compound & space group & functional & mean energy of a set of vacancies [eV] \\
\hline
Si$_3$V$_5$ & I4/mcm & r²SCAN & 1.62 \\
CuPb$_3$Zr$_5$ & P6$_3$/mcm & r²SCAN+rVV10 & 2.02 \\